With PET-OMat-S (machine-learned potential), we obtain for hafnium nickel silicide (HfNi3Si4) (Pm) (-3% biaxial strain in the (010) plane) a volume of 13.6 Å3/atom.

With DFT-HSE06, we obtain for strontium indium gallium oxide (Sr2In3GaO8) (R-3m) (remark: doubtful) a directionally averaged hole effective mass (harmonic mean) of 1.908 m0.

With rVV10, we obtain for C2H2N6O4 (P21/c) (at 6 GPa) (remark: doubtful) an electron band mass of 4.43 m0.

Calculations on BaLaCuS2Te (Cmcm) with DFT-HSE06 yield a calculated E_gap of 1.57 eV.

With DFT-r2SCAN, we obtain for Zr3CdC (Cmcm) a density of states N(E) averaged over approximately EF ± 0.2 eV of 0.658 states/eV per atom.

With DFT-HSE06, we obtain for Pb3Cd3S2Se4 (P-3m1) a calculated direct band gap of 1.113 eV and a directionally averaged hole effective mass (harmonic mean) of 0.316 m0.

With DFT-r2SCAN, we obtain for the Nb-Mo compound Nb7Mo (P4/mmm) (+1.5% biaxial strain in the (110) plane, other dimensions held) an average nearest-neighbor distance ⟨dNN⟩ of 2.837 Å, a minimum first-shell coordination distance d_min of Nb of 2.807 Å and a d_max from Nb to its first coordination shell of 3.403 Å.

With DFT-HSE06, we obtain for Mg2SrBa3Si4O14 (Cm) a lattice constant a of 11.50 Å, a unit cell dimension b of 11.61 Å, a lattice parameter c of 5.353 Å, a volumetric mass density of 4.111 g cm⁻³, an average nearest-neighbor distance ⟨dNN⟩ of 1.820 Å and a β angle of the conventional unit cell of 90.47 degrees.

Calculations on C2N2S3 (Pnma) (at 8 GPa) with optPBE-vdW yield an electron band mass of 0.67 m0.

Calculations on ZnAl2Se4 (R-3m) (+3% biaxial strain in the (0001) plane, other dimensions held) with r2SCAN+D3(BJ) yield an electron band mass of 0.18 m0.

With MACE-MPA-0 (machine-learned potential), we obtain for uranium palladium carbide (U2PdC2) (I4/mmm) an E_f of -0.26 eV/atom.

Calculations on KNaCu2C4 (P4/mmm) with SevenNet-0 (machine-learned potential) yield a bulk elastic modulus of 39 GPa.

Calculations on YSrBaSbO6 (I-4) with LAK yield a calculated E_gap of 5.06 eV.

Calculations on the Ni-Cu-In compound Ni2CuIn4 (R-3m) (on the lattice of Ni2CuSn4) with MACE-MPA-0 (machine-learned potential) yield a bulk elastic modulus of 72 GPa.

With DFT-r2SCAN, we obtain for the Pd-Ga compound Pd3Ga (Pm-3m) an elastic stiffness c44 of 72.33 GPa, a ν_VRH of 0.381, an aggregate compressional wave velocity VP of 4.674 km s⁻¹, a polycrystalline transverse sound velocity of 2.049 km s⁻¹ and a θD from elastic constants of 281.1 K.

With DFT-PBEsol, we obtain for cobalt platinum nickel silicide (CoPtNi4Si6) (Pmm2) a volume of 11.8 Å3/atom.

With MACE-MPA-0 (machine-learned potential), we obtain for the Zn-Au-Al compound Zn2AuAl (P4/mmm) (remark: without LO-TO splitting) an ω_max(Γ) of 203 cm^-1.

Calculations on Al7PSb6 (I-4m2) (+1% uniaxial strain along [100]) with DFT-r2SCAN yield an elastic strain energy of 0.798 meV atom⁻¹ and an applied uniaxial stress (σ > 0 for tension) of 0.897 GPa.

With M06-SX, we obtain for hafnium iron germanide (HfFe2Ge) (Fm-3m) an electron band mass of 0.51 m0.

With DFT-r2SCAN, we obtain for galena (PbS) (Fm-3m) (+1% biaxial strain in the (110) plane) an elastic strain energy of 1.669 meV atom⁻¹ and an average in-plane stress (σxx + σyy)/2 (tensile > 0) of 1.037 GPa.

With DFT-HSE06, we obtain for the Ti-Nb-Mo compound TiNb4Mo (F-43m) a density of states N(E) averaged over approximately EF ± 0.2 eV of 0.856 states/eV per atom, a Voigt–Reuss–Hill shear modulus of 40.99 GPa, a Young's modulus (Voigt–Reuss–Hill average) of 114.3 GPa, an elastic stiffness c11 of 249.1 GPa, an elastic stiffness c12 of 147.2 GPa and an elastic stiffness c44 of 35.42 GPa.

Calculations on Cu2CaGeTe4 (Aem2) with MACE-MPA-0 (machine-learned potential) yield a volume of 29.6 Å3/atom.

With SevenNet-0 (machine-learned potential), we obtain for Ag3Cs2I2Br3 (C2/m) a lowest optical phonon frequency at Γ (imaginary shown as negative) of -33.15 cm^-1.

Calculations on scandium cobalt lead germanide (Sc3CoPb3Ge2) (P-62m) with DFT-PBEsol (remark: without LO-TO splitting) yield an ω_max(Γ) of 220 cm^-1.